At the DFT-LDA level, a Cl-on-Se substitution (ClSe) (site 3 of 4) in a sheet of Ta3CrSe8 (tantalum chromium selenide) (site fraction 1/24) shows a work function of 5.03 eV.
According to GGA-PBEsol, luzonite-type Al0.25Ga0.75As has a G_Hill of 41.98 GPa, an E_VRH of 105.0 GPa, a mixing energy relative to GaAs and AlAs in the F-43m structure of 3.279 meV/atom, an isotropic Poisson ratio (VRH) of 0.251, an empirical Vickers hardness estimate of 6.339 GPa and a longitudinal acoustic velocity (polycrystalline average) of 5.080 km/s.
At the SevenNet-l3i5+D3(BJ) (machine-learned potential) level, Bi2InSbS2Te4 (Pm, no. 6) shows an E_f of -0.33 eV per atom.
According to GGA-PBE, a (010) slab of orthorhombic ruthenium ditelluride (9.6 Å thick) (remark: doubtful: it includes the strain energy of another functional's geometry) has a surface energy of 0.94 J m-2.
According to r2SCAN meta-GGA, a neutral interstitial Cu atom (Cu_{i}) in H6AlO4Cl (C2/c, no. 15) (calculated in a cell of 48 atoms) has a net spin magnetic moment per cell of 1 μ_B and a largest single-site spin moment (m_max) of 0.193 μ_B.
At the r²SCAN+rVV10 level, TaW2MoS8 (Pmm2) shows an average DOS within approximately ±0.4 eV of the Fermi level of 0.201 states/eV per atom.
According to MACE-MPA-0 (machine-learned potential), a (100) slab of nickel monosilicide (Pmmn, no. 59) (17.7 Å thick) (remark: doubtful) has a surface energy of 1.66 J m-2.
According to r2SCAN meta-GGA, the (100) surface of FeB-type HfSi (Pnma) (13.6 Å film) has a work function of 2.67 eV.